DFT results

With r²SCAN+rVV10, we obtain for a neutral Ba vacancy in Ba3P4 (Fdd2) (Wyckoff position 8a at (0, 0, 0), Ba-rich limit) a ΔE_f of 4.55 eV. With r²SCAN with HSE06 band edges, we obtain for an O vacancy in BaNb2O4 (Pbcm) (4d position, fractional coordinates 0.48, 0.65, 0.25, optimal growth conditions for forming this defect) a formation energy (charge 0, Fermi level at VBM) of 1.21 eV, a formation energy (charge -1, Fermi level at VBM) of 2.19 eV and a formation energy (charge -2, Fermi level at VBM) of 4.18 eV. Calculations on Nb on W's site in Rb2WO4 (C2/m) with r²SCAN with HSE06 band edges (remark: further charges may be stable) yield a N_unpaired (q = +1) of 0.00, a N_unpaired (q = 0) of 1 and a N_unpaired (q = -1) of 0.00. With DFT (r2SCAN), we obtain for ordered ScMg0.5Zn1.5(10-10) surface (P-3m1) (outermost layer half a layer of MgZn, subsurface ScZn) a change in distance of the outermost Mg atoms from the slab midplane on relaxation of -0.08 Å and a change in distance of the outermost Zn atoms from the slab midplane on relaxation of -0.16 Å.